First-principles data

tetragonal I1 Li1 O4 (I41/a) / DFT (PBEsol) / me*: 0.44 m₀
h-BN (P63/mmc), shear strain of +0.75% between the [11-20] and [1-100] directions / non-SCC DFTB+LJ (tight binding) / me*: 0.57 m₀
CaTlScN2 (R3m) / DFT (PBEsol) (remark: doubtful) / me*: 2.16 m₀
orthorhombic Ge1 O4 Sn2 Zn1 (Imm2), under an applied pressure of 3 GPa / DFT-LDA / me*: 0.33 m₀
Mg2GaIn3O8 (R-3m) / r2SCAN meta-GGA / me*: 0.28 m₀
orthorhombic As4 Sr3 (Fdd2), using the Sr3P4 cell parameters / DFT (PBEsol) / me*: 0.28 m₀
monoclinic Ge1 Si1 (C2/m) / GLLB-SC (remark: doubtful) / me*: 0.30 m₀
rhombohedral Cd1 Mg1 S1 Se1 (R3m) / GLLB-SC / me*: 0.21 m₀
Ga1 In1 S1 Se1, isolated sheet, in-plane strain: +1%, biaxial / GLLB-SC / me*: 0.23 m₀
Ge3Si3N8 (Pm) / DFT-LDA / me*: 0.45 m₀
orthorhombic Ba1 Hf1 O7 Ti2 (Imma), under an applied pressure of 8 GPa / r2SCAN+rVV10 (remark: doubtful: the result may have an error that comes from the set-up or the analysis) / me*: 0.92 m₀
tetragonal Al2 Hf1 O6 Sr1 (P4/mmm) / DFT (PBEsol) / me*: 0.55 m₀
orthorhombic Cs2 Nb1 O6 Ta1 (Pmm2) / DFT (PBEsol) (remark: doubtful) / me*: 0.50 m₀
tetragonal H8 In1 Li3 N4 (I-4) / vdW-DF-C09 / me*: 1.13 m₀
orthorhombic O8 Pb1 Si2 Sn1 (Imm2), under an applied pressure of 5 GPa / DFT (PBEsol) / me*: 0.24 m₀
monoclinic Al1 As2 Ga2 Sb1 (Cm) / DFT (PBE) / me*: 0.03 m₀
cubic Ag2 Nb1 O6 V1 (Fm-3m) / WC / me*: 0.27 m₀
monoclinic In3 N6 Sc1 Y2 (C2), +2.4% [001] uniaxial strain, lateral dimensions fixed / r2SCAN meta-GGA / me*: 0.18 m₀
Cu3TaTe4 (P-43m) / DFT-LDA / me*: 0.93 m₀
alpha-NaAlO2 (R-3m), +1.2% biaxial strain in the (0001) plane / GLLB-SC / me*: 0.44 m₀
monoclinic O6 Si2 Sn1 (C2), ε_biax = -1.5% in the (001) plane / DFT (PBEsol) / me*: 0.55 m₀
Zr3GeO8 (P-43m) / DFT (PBEsol) / me*: 2.05 m₀
tetragonal Ca1 Hf2 O6 Sr1 (I-42m) / r2SCAN+rVV10 / me*: 0.79 m₀
orthorhombic O6 Si2 Zr1 (C222), under an applied pressure of 4.5 GPa / LAK / me*: 0.56 m₀
Mg1 P2 S6 Sn1, isolated sheet, in-plane strain: +1.6%, biaxial / DFT-LDA / me*: 0.71 m₀
cubic BaTiO3, under an applied pressure of 6 GPa / DFT-LDA / me*: 0.53 m₀ [experiment: BaTiO3 (P4mm): electron mass = 6.5 m_e (n-type)]
orthorhombic Hf3 O8 Zr1 (Pmm2), -0.5% [001] uniaxial strain / DFT-LDA / me*: 0.76 m₀
trigonal Cd1 Mg1 S4 Zn2 (P3m1), ε_biax = -1.5% in the (0001) plane / r2SCAN meta-GGA / me*: 0.21 m₀
monoclinic B5 In1 N6 (Cm) / DFT-LDA / me*: 0.69 m₀
rhombohedral Li2 Nb1 O6 Ta1 (R-3), under an applied pressure of 8 GPa / DFT (PBE) / me*: 0.64 m₀
monoclinic Ge3 N8 Si2 Sn1 (Pm), -1.5% [100] uniaxial strain / DFT (PBEsol) / me*: 0.32 m₀
cubic Ba2 Mn1 O6 Ti1 (Fm-3m) / DFT (PBEsol) (remark: not the ground state; doubtful) / me*: 0.58 m₀